Calculated properties

isolated neutral In–Ta diatomic system, lowest-lying state found, measured from the free-atom dissociation limit by scalar-relativistic MP2 (remark: not checked against measurements; lacks spin-orbit coupling, which matters here) -> energy relative to the separated atoms at R = 1.1 Å 171.5 eV, energy relative to the separated atoms at R = 1.2 Å 112.4 eV, energy relative to the separated atoms at R = 1.3 Å 74.19 eV, energy relative to the separated atoms at R = 1.4 Å 49.29 eV, energy relative to the separated atoms at R = 1.5 Å 32.92 eV, energy relative to the separated atoms at R = 1.6 Å 22.04 eV
an isolated pair of neutral Pd atoms, lowest electronic state found, relative to the separate atoms by scalar-relativistic ωB97M-V (remark: not checked against measurements) -> energy relative to the separated atoms at R = 0.35 Å 8369.1 eV, energy relative to the separated atoms at R = 0.4 Å 5734.3 eV, energy relative to the separated atoms at R = 0.45 Å 4097.6 eV, energy relative to the separated atoms at R = 0.5 Å 3028.3 eV, energy relative to the separated atoms at R = 0.6 Å 1728.0 eV, energy relative to the separated atoms at R = 0.7 Å 992.2 eV
isolated neutral Ru–Ag diatomic system, lowest-lying state found, measured from the free-atom dissociation limit by scalar-relativistic PBE0 (remark: not checked against measurements) -> energy relative to the separated atoms at R = 0.35 Å 8231.1 eV, energy relative to the separated atoms at R = 0.4 Å 5637.3 eV, energy relative to the separated atoms at R = 0.45 Å 4017.8 eV, energy relative to the separated atoms at R = 0.5 Å 2964.9 eV, energy relative to the separated atoms at R = 0.6 Å 1694.0 eV, energy relative to the separated atoms at R = 0.7 Å 980.1 eV
an isolated pair of neutral Li and Ir atoms, lowest electronic state found, relative to the separate atoms by scalar-relativistic LDA (remark: not checked against measurements; lacks spin-orbit coupling, which matters here) -> energy relative to the separated atoms at R = 0.7 Å 117.9 eV, energy relative to the separated atoms at R = 0.8 Å 69.19 eV, energy relative to the separated atoms at R = 0.9 Å 40.60 eV, energy relative to the separated atoms at R = 1 Å 23.70 eV, energy relative to the separated atoms at R = 1.1 Å 13.77 eV, energy relative to the separated atoms at R = 1.2 Å 7.997 eV
isolated neutral Ni–Pt diatomic system, lowest-lying state found, measured from the free-atom dissociation limit by scalar-relativistic r²SCAN (remark: not checked against measurements; lacks spin-orbit coupling, which matters here) -> energy relative to the separated atoms at R = 1 Å 153.6 eV, energy relative to the separated atoms at R = 1.1 Å 93.80 eV, energy relative to the separated atoms at R = 1.2 Å 57.19 eV, energy relative to the separated atoms at R = 1.3 Å 34.42 eV, energy relative to the separated atoms at R = 1.4 Å 20.08 eV, energy relative to the separated atoms at R = 1.5 Å 10.96 eV
isolated neutral Rb–Sb diatomic system, lowest-lying state found, measured from the free-atom dissociation limit by scalar-relativistic PBE0 (remark: not checked against measurements) -> energy relative to the separated atoms at R = 2.2 Å 2.961 eV, energy relative to the separated atoms at R = 2.4 Å 1.438 eV, energy relative to the separated atoms at R = 2.6 Å 0.207 eV, energy relative to the separated atoms at R = 2.8 Å -0.441 eV, energy relative to the separated atoms at R = 3 Å -0.896 eV
an isolated pair of neutral F and Kr atoms, lowest electronic state found, relative to the separate atoms by scalar-relativistic MP2 (remark: not checked against measurements) -> energy relative to the separated atoms at R = 1 Å 48.88 eV, energy relative to the separated atoms at R = 1.1 Å 30.00 eV, energy relative to the separated atoms at R = 1.2 Å 18.91 eV, energy relative to the separated atoms at R = 1.3 Å 12.19 eV, energy relative to the separated atoms at R = 1.4 Å 7.930 eV, energy relative to the separated atoms at R = 1.5 Å 5.115 eV
isolated neutral Mn–Zn diatomic system, lowest-lying state found, measured from the free-atom dissociation limit by scalar-relativistic ωB97M-V (remark: not checked against measurements) -> energy relative to the separated atoms at R = 0.6 Å 636.0 eV, energy relative to the separated atoms at R = 0.7 Å 366.7 eV, energy relative to the separated atoms at R = 0.8 Å 224.6 eV, energy relative to the separated atoms at R = 0.9 Å 141.5 eV, energy relative to the separated atoms at R = 1 Å 90.08 eV, energy relative to the separated atoms at R = 1.1 Å 58.45 eV
an isolated pair of neutral As and Hf atoms, lowest electronic state found, relative to the separate atoms by scalar-relativistic MP2 (remark: not checked against measurements; lacks spin-orbit coupling, which matters here) -> energy relative to the separated atoms at R = 1 Å 181.3 eV, energy relative to the separated atoms at R = 1.1 Å 114.4 eV, energy relative to the separated atoms at R = 1.2 Å 72.82 eV, energy relative to the separated atoms at R = 1.4 Å 30.01 eV, energy relative to the separated atoms at R = 1.5 Å 18.43 eV, energy relative to the separated atoms at R = 1.6 Å 10.55 eV
an isolated pair of neutral Ca and Sb atoms, lowest electronic state found, relative to the separate atoms by scalar-relativistic MP2 (remark: not checked against measurements; less sure, as one determinant describes the pair poorly) -> energy relative to the separated atoms at R = 2.6 Å -0.049 eV
isolated neutral Ge–Tc diatomic system, lowest-lying state found, measured from the free-atom dissociation limit by scalar-relativistic CCSD(T) (remark: not checked against measurements) -> energy relative to the separated atoms at R = 1.8 Å 0.622 eV, energy relative to the separated atoms at R = 2 Å -1.954 eV
an isolated pair of neutral Zr and Au atoms, lowest electronic state found, relative to the separate atoms by scalar-relativistic LDA (remark: not checked against measurements) -> energy relative to the separated atoms at R = 0.8 Å 677.0 eV, energy relative to the separated atoms at R = 0.9 Å 407.0 eV, energy relative to the separated atoms at R = 1 Å 248.8 eV, energy relative to the separated atoms at R = 1.1 Å 154.5 eV, energy relative to the separated atoms at R = 1.2 Å 96.85 eV, energy relative to the separated atoms at R = 1.3 Å 60.83 eV
isolated neutral C–Al diatomic system, lowest-lying state found, measured from the free-atom dissociation limit by scalar-relativistic PBE0 (remark: not checked against measurements) -> energy relative to the separated atoms at R = 0.3 Å 866.3 eV, energy relative to the separated atoms at R = 0.35 Å 608.2 eV, energy relative to the separated atoms at R = 0.4 Å 433.9 eV, energy relative to the separated atoms at R = 0.45 Å 314.6 eV, energy relative to the separated atoms at R = 0.5 Å 232.0 eV, energy relative to the separated atoms at R = 0.6 Å 132.9 eV
an isolated pair of neutral O and Hf atoms, lowest electronic state found, relative to the separate atoms by scalar-relativistic MP2 (remark: not checked against measurements; lacks spin-orbit coupling, which matters here) -> energy relative to the separated atoms at R = 0.8 Å 139.3 eV, energy relative to the separated atoms at R = 0.9 Å 77.29 eV, energy relative to the separated atoms at R = 1 Å 42.35 eV, energy relative to the separated atoms at R = 1.1 Å 21.20 eV, energy relative to the separated atoms at R = 1.2 Å 8.152 eV, energy relative to the separated atoms at R = 1.3 Å 0.072 eV
isolated neutral I–Pt diatomic system, lowest-lying state found, measured from the free-atom dissociation limit by scalar-relativistic MP2 (remark: not checked against measurements; lacks spin-orbit coupling, which matters here) -> energy relative to the separated atoms at R = 1.2 Å 137.7 eV, energy relative to the separated atoms at R = 1.3 Å 87.43 eV, energy relative to the separated atoms at R = 1.4 Å 54.66 eV, energy relative to the separated atoms at R = 1.5 Å 33.53 eV, energy relative to the separated atoms at R = 1.6 Å 19.83 eV, energy relative to the separated atoms at R = 1.8 Å 5.226 eV
isolated neutral Sr–W diatomic system, lowest-lying state found, measured from the free-atom dissociation limit by scalar-relativistic ωB97M-V (remark: not checked against measurements; lacks spin-orbit coupling, which matters here) -> energy relative to the separated atoms at R = 1.1 Å 145.2 eV, energy relative to the separated atoms at R = 1.2 Å 93.99 eV, energy relative to the separated atoms at R = 1.3 Å 61.70 eV, energy relative to the separated atoms at R = 1.4 Å 40.28 eV, energy relative to the separated atoms at R = 1.5 Å 26.01 eV, energy relative to the separated atoms at R = 1.6 Å 16.69 eV
an isolated pair of neutral B and Cu atoms, lowest electronic state found, relative to the separate atoms by scalar-relativistic Hartree-Fock (remark: not checked against measurements) -> energy relative to the separated atoms at R = 0.35 Å 815.1 eV, energy relative to the separated atoms at R = 0.4 Å 586.1 eV, energy relative to the separated atoms at R = 0.45 Å 429.7 eV, energy relative to the separated atoms at R = 0.5 Å 316.4 eV, energy relative to the separated atoms at R = 0.6 Å 170.8 eV, energy relative to the separated atoms at R = 0.7 Å 93.42 eV
isolated neutral Cd–Au diatomic system, lowest-lying state found, measured from the free-atom dissociation limit by scalar-relativistic r²SCAN (remark: not checked against measurements) -> energy relative to the separated atoms at R = 0.4 Å 8354.0 eV, energy relative to the separated atoms at R = 0.45 Å 5816.1 eV, energy relative to the separated atoms at R = 0.5 Å 4180.0 eV, energy relative to the separated atoms at R = 0.6 Å 2316.8 eV, energy relative to the separated atoms at R = 0.7 Å 1334.6 eV, energy relative to the separated atoms at R = 0.8 Å 787.9 eV
isolated neutral He–As diatomic system, lowest-lying state found, measured from the free-atom dissociation limit by scalar-relativistic r²SCAN (remark: not checked against measurements) -> energy relative to the separated atoms at R = 0.7 Å 56.68 eV, energy relative to the separated atoms at R = 0.8 Å 34.32 eV, energy relative to the separated atoms at R = 0.9 Å 21.18 eV, energy relative to the separated atoms at R = 1 Å 13.43 eV, energy relative to the separated atoms at R = 1.1 Å 8.842 eV, energy relative to the separated atoms at R = 1.2 Å 6.103 eV
an isolated pair of neutral Rb and Xe atoms, lowest electronic state found, relative to the separate atoms by scalar-relativistic MP2 (remark: not checked against measurements) -> energy relative to the separated atoms at R = 0.4 Å 5449.2 eV, energy relative to the separated atoms at R = 0.45 Å 3882.9 eV, energy relative to the separated atoms at R = 0.5 Å 2873.4 eV, energy relative to the separated atoms at R = 0.6 Å 1682.4 eV, energy relative to the separated atoms at R = 0.7 Å 1012.1 eV, energy relative to the separated atoms at R = 0.8 Å 619.8 eV
isolated neutral N–Ne diatomic system, lowest-lying state found, measured from the free-atom dissociation limit by scalar-relativistic Hartree-Fock (remark: not checked against measurements) -> energy relative to the separated atoms at R = 0.7 Å 62.18 eV, energy relative to the separated atoms at R = 0.8 Å 37.98 eV, energy relative to the separated atoms at R = 0.9 Å 24.12 eV, energy relative to the separated atoms at R = 1 Å 16.40 eV, energy relative to the separated atoms at R = 1.1 Å 11.95 eV, energy relative to the separated atoms at R = 1.2 Å 9.246 eV
isolated neutral S–Sc diatomic system, lowest-lying state found, measured from the free-atom dissociation limit by scalar-relativistic Hartree-Fock (remark: not checked against measurements) -> energy relative to the separated atoms at R = 1 Å 80.19 eV, energy relative to the separated atoms at R = 1.1 Å 52.55 eV, energy relative to the separated atoms at R = 1.2 Å 35.34 eV, energy relative to the separated atoms at R = 1.3 Å 23.91 eV, energy relative to the separated atoms at R = 1.4 Å 15.65 eV, energy relative to the separated atoms at R = 1.5 Å 9.588 eV
isolated neutral S–Br diatomic system, lowest-lying state found, measured from the free-atom dissociation limit by scalar-relativistic CCSD(T) (remark: not checked against measurements) -> energy relative to the separated atoms at R = 1.5 Å 8.679 eV, energy relative to the separated atoms at R = 1.6 Å 4.003 eV, energy relative to the separated atoms at R = 1.8 Å -0.683 eV, energy relative to the separated atoms at R = 2 Å -2.198 eV
isolated neutral K–Ba diatomic system, lowest-lying state found, measured from the free-atom dissociation limit by scalar-relativistic PBE0 (remark: not checked against measurements) -> energy relative to the separated atoms at R = 0.6 Å 1029.7 eV, energy relative to the separated atoms at R = 0.7 Å 624.0 eV, energy relative to the separated atoms at R = 0.8 Å 404.7 eV, energy relative to the separated atoms at R = 0.9 Å 275.4 eV, energy relative to the separated atoms at R = 1 Å 191.7 eV, energy relative to the separated atoms at R = 1.1 Å 133.1 eV